DFT results

Task: estimate the a collision-limit estimate on r2SCAN-D4//PBE0-D3(BJ) result for the gas-phase reaction SiH2(OMe2) → SiH2 + Me2O (remark: not checked against measurements).
Answer: log10 of an upper bound on the high-pressure rate constant in s⁻¹ at 200 °C 7.1, log10 of an upper bound on the high-pressure rate constant in s⁻¹ at 300 °C 8.8 and log10 of an upper bound on the high-pressure rate constant in s⁻¹ at 400 °C 10.0

Task: estimate the a collision-limit estimate on PBE0-D3(BJ) result for the gas-phase reaction V(OiPr)4 → V(OiPr)3 + OiPr (remark: not checked against measurements).
Answer: log10 of an upper bound on the high-pressure rate constant in s⁻¹ at 200 °C -16.1, log10 of an upper bound on the high-pressure rate constant in s⁻¹ at 300 °C -9.5 and log10 of an upper bound on the high-pressure rate constant in s⁻¹ at 400 °C -4.9

Q: What does a collision-limit estimate on r2SCAN-D4//PBE0-D3(BJ) give for the gas-phase reaction SbH2(NHtBu) → SbH2 + NHtBu (remark: not checked against measurements)?
A: The log10 of an upper bound on the high-pressure rate constant in s⁻¹ at 200 °C is -4.2, the log10 of an upper bound on the high-pressure rate constant in s⁻¹ at 300 °C is -0.2 and the log10 of an upper bound on the high-pressure rate constant in s⁻¹ at 400 °C is 2.6.

Task: estimate the a collision-limit estimate on ωB97M-V//PBE0-D3(BJ) result for the gas-phase reaction AsCl2(OEt) → AsCl2 + OEt (remark: not checked against measurements).
Answer: log10 of an upper bound on the high-pressure rate constant in s⁻¹ at 200 °C -13.7, log10 of an upper bound on the high-pressure rate constant in s⁻¹ at 300 °C -7.9 and log10 of an upper bound on the high-pressure rate constant in s⁻¹ at 400 °C -3.8

Task: estimate the a collision-limit estimate on CCSD(T)//PBE0-D3(BJ) result for the gas-phase reaction Sc(SiMe3)Cl2 → ScCl2 + SiMe3 (remark: not checked against measurements).
Answer: log10 of an upper bound on the high-pressure rate constant in s⁻¹ at 200 °C -7.0, log10 of an upper bound on the high-pressure rate constant in s⁻¹ at 300 °C -2.6 and log10 of an upper bound on the high-pressure rate constant in s⁻¹ at 400 °C 0.5

Q: What does a collision-limit estimate on ωB97M-V//PBE0-D3(BJ) give for the gas-phase reaction AsH2(OEt) → AsH2 + OEt (remark: not checked against measurements)?
A: The log10 of an upper bound on the high-pressure rate constant in s⁻¹ at 200 °C is -10.8, the log10 of an upper bound on the high-pressure rate constant in s⁻¹ at 300 °C is -5.6 and the log10 of an upper bound on the high-pressure rate constant in s⁻¹ at 400 °C is -1.9.

Q: What does a collision-limit estimate on r2SCAN-D4//PBE0-D3(BJ) give for the gas-phase reaction CrO2(OiPr)2 → CrO2(OiPr) + OiPr (remark: not checked against measurements)?
A: The log10 of an upper bound on the high-pressure rate constant in s⁻¹ at 200 °C is -15.8, the log10 of an upper bound on the high-pressure rate constant in s⁻¹ at 300 °C is -9.4 and the log10 of an upper bound on the high-pressure rate constant in s⁻¹ at 400 °C is -4.9.

Task: estimate the a collision-limit estimate on r2SCAN-D4//PBE0-D3(BJ) result for the gas-phase reaction Ta(NEt)(OiPr)3 → Ta(NEt)(OiPr)2 + OiPr (remark: not checked against measurements).
Answer: log10 of an upper bound on the high-pressure rate constant in s⁻¹ at 200 °C -30.4, log10 of an upper bound on the high-pressure rate constant in s⁻¹ at 300 °C -21.4 and log10 of an upper bound on the high-pressure rate constant in s⁻¹ at 400 °C -15.0

Task: estimate the a collision-limit estimate on ωB97M-V//PBE0-D3(BJ) result for the gas-phase reaction BMe3(NHMe2) → BMe3 + HNMe2 (remark: not checked against measurements).
Answer: log10 of an upper bound on the high-pressure rate constant in s⁻¹ at 200 °C 11.5 and log10 of an upper bound on the high-pressure rate constant in s⁻¹ at 300 °C 12.9

Task: estimate the a collision-limit estimate on PBE0-D3(BJ) result for the gas-phase reaction RhCp(CO)(PMe3) → RhCp(CO) + PMe3 (remark: not checked against measurements; a ground state's spin is unsure).
Answer: log10 of an upper bound on the high-pressure rate constant in s⁻¹ at 200 °C -9.2, log10 of an upper bound on the high-pressure rate constant in s⁻¹ at 300 °C -4.2 and log10 of an upper bound on the high-pressure rate constant in s⁻¹ at 400 °C -0.8

Task: estimate the a collision-limit estimate on r2SCAN-D4//PBE0-D3(BJ) result for the gas-phase reaction NbCl4(hmds) → NbCl4 + hmds (hmds: bis(trimethylsilyl)amido) (remark: not checked against measurements).
Answer: log10 of an upper bound on the high-pressure rate constant in s⁻¹ at 200 °C -10.4, log10 of an upper bound on the high-pressure rate constant in s⁻¹ at 300 °C -4.8 and log10 of an upper bound on the high-pressure rate constant in s⁻¹ at 400 °C -0.9

Task: estimate the a collision-limit estimate on r2SCAN-D4//PBE0-D3(BJ) result for the gas-phase reaction SeMe(SH) → SeMe + SH (remark: not checked against measurements).
Answer: log10 of an upper bound on the high-pressure rate constant in s⁻¹ at 200 °C -9.1, log10 of an upper bound on the high-pressure rate constant in s⁻¹ at 300 °C -4.6 and log10 of an upper bound on the high-pressure rate constant in s⁻¹ at 400 °C -1.5